DFT results

a shorted capacitor of polar (Pca21) Hf0.5Zr0.5O2 (001) between Zr(0001) electrodes (8 cation planes thick, ordered alloy, hcp Zr strained to fit the film, abrupt single-domain model, polarization counted from cubic fluorite, polarized from bottom to top, with one O moved from the film's outermost layer into the electrode at the bottom interface, one per 79 Å², neutral cell) was studied in PBEsol on r2SCAN+rVV10 geometries (remark: the same calculation in r2SCAN+rVV10 missed its lab check; the electrode is strained by up to 6.6%; an electrode reconstructed), where its energy to transfer that O atom into the electrode equals -0.17 eV.
a polar o-phase (Pca21) ZrO2 (001) layer between two grounded Co-terminated CoSi2 (001) contacts (8 cation planes thick, fluorite-type CoSi2 strained to fit the film, abrupt single-domain model, polarization counted from cubic fluorite, polarized from bottom to top, with one O moved from the film's outermost layer into the electrode at the bottom interface, one per 53 Å², neutral cell) was studied in PBEsol on r2SCAN+rVV10 geometries (remark: the same calculation in r2SCAN+rVV10 missed its lab check), where its energy to transfer that O atom into the electrode equals 2.33 eV.
an orthorhombic (Pca2_1) HfO2(001) ferroelectric capacitor with Rh(110) electrodes at zero bias (8 cation planes thick, fcc Rh strained to fit the film, abrupt single-domain model, polarization counted from cubic fluorite, polarized from bottom to top, with one O moved from the film's outermost layer into the electrode at the top interface, one per 79 Å², neutral cell) was studied in PBEsol with a finer k-mesh on r2SCAN+rVV10 geometries (remark: the same calculation in r2SCAN+rVV10 missed its lab check; includes a slide or shear of the stack), where its energy to transfer that O atom into the electrode equals 3.75 eV.
the short-circuited RuO2(100)/Pca2_1-HfO2(001)/RuO2(100) heterostructure with each electrode terminated by its O plane (8 cation planes thick, rutile RuO2 strained to fit the film, abrupt single-domain model, polarization counted from cubic fluorite, polarized from bottom to top, with one O moved from the film's outermost layer into the electrode at the bottom interface, one per 79 Å², neutral cell) was studied in LDA on r2SCAN+rVV10 geometries (remark: the same calculation in r2SCAN+rVV10 missed its lab check; an electrode reconstructed), where its energy to transfer that O atom into the electrode equals 3.81 eV.
Within LDA on r2SCAN+rVV10 geometries, an orthorhombic (Pca2_1) Hf0.5Zr0.5O2(001) ferroelectric capacitor with Cr(110) electrodes at zero bias (8 cation planes thick, ordered alloy, bcc Cr strained to fit the film, abrupt single-domain model, polarization counted from cubic fluorite, polarized from bottom to top, with one O moved from the film's outermost layer into the electrode at the top interface, one per 79 Å², neutral cell) (remark: the same calculation in r2SCAN+rVV10 missed its lab check; the electrode is strained by up to 5.4%) is found to have an energy to transfer that O atom into the electrode of 2.48 eV.